Calculated properties

We ran r²SCAN-D4//ωB97X-D3(BJ) on gaseous Zr(SiMe3)(OMe)3 (name: trimethoxo(trimethylsilyl)zirconium) (remark: not checked against measurements; the ion is at best metastable; a dipole-bound anion wouldn't show in this basis) and found that its adiabatic electron affinity (EA_a) is 0.02 eV. When gaseous BMe2(CH2Ph) (name: (benzyl)dimethylborane) is calculated with B2GP-PLYP-D3(BJ)//ωB97X-D3(BJ) (remark: not checked against measurements; the ion is at best metastable), the adiabatic electron affinity including structural rearrangement of the anion is -0.57 eV and the vertical detachment energy of the rearranged negative ion is 0.39 eV. When gaseous Hf(OMe)3(OSiMe3) (name: trimethoxo(trimethylsiloxo)hafnium) is calculated with r²SCAN-D4//ωB97X-D3(BJ) (remark: not checked against measurements; the ion is at best metastable), the adiabatic electron affinity (EA_a) is -0.51 eV and the vertical photodetachment energy of the anion is 1.31 eV. When gaseous Mo(CO)5(PH3) (name: pentacarbonyl(phosphine)molybdenum) is calculated with r²SCAN-D4//ωB97X-D3(BJ) (remark: not checked against measurements), the adiabatic electron affinity for forming the anion as weakly bound fragments is 0.91 eV and the vertical detachment energy of the anion (weakly bound fragments) is 2.17 eV. We ran ωB97M-V//ωB97X-D3(BJ) on gaseous LaH(iPr) (name: hydrido(isopropyl)lanthanum) (remark: not checked against measurements) and found that its adiabatic electron affinity including structural rearrangement of the anion is 0.56 eV. When gaseous Mn(NH2)(CO)2 (name: amidodicarbonylmanganese) is calculated with ωB97M-V//ωB97X-D3(BJ) (remark: not checked against measurements; a ground state's spin is unsure; spin-contaminated), the adiabatic electron affinity (EA_a) is 1.12 eV. We ran CCSD(T)//ωB97X-D3(BJ) on gaseous ZnCpMe (name: (cyclopentadienyl)(methyl)zinc) (remark: not checked against measurements; the ion is at best metastable) and found that its adiabatic electron affinity including structural rearrangement of the anion is -0.33 eV and its vertical detachment energy of the rearranged negative ion is 0.88 eV.